Si$_{0.5}$Ge$_{0.5}$(100)-(2×1):H (one H per dimer atom), etch step (*GeH)(*Si)2SiF + HF(g) + H2O(g) → (*Si)2SiF2 + *GeH2 + H2O(g) (HF breaking the Si-Ge dimer bond, with H2O as the proton's relay), target Si bound before the step to F at 1.62 Å, Ge at 2.46 Å and two Si neighbours at 2.35 and 2.36 Å, 2.46 Å bond severed, in-plane cell area 1.22 nm² | transition-state theory on rev-vdW-DF2//r2SCAN+rVV10 (remark: r2SCAN+rVV10 missed its lab check on barriers; one random arrangement of the alloy) | log10(k/s⁻¹) for barrier crossing from the adsorbed state at 25 °C: -1.0 | log10(k/s⁻¹) for barrier crossing from the adsorbed state at 250 °C: 4.0 | log10(k/s⁻¹) for barrier crossing from the adsorbed state at 600 °C: 6.6
Si(100)-(2×1), with one H on each dimer atom, reaction Si-H* + SiMe3Cl → Si-SiMe3* + HCl (ligand exchange on a hydrogen-ended surface), 1.18 nm² cell | transition-state theory on ωB97M-V//r2SCAN+rVV10 (remark: not checked against measurements) | log10(k/s⁻¹) from the adsorbed state at 300 °C: -5.5 | log10(k/s⁻¹) from the adsorbed state at 400 °C: -2.9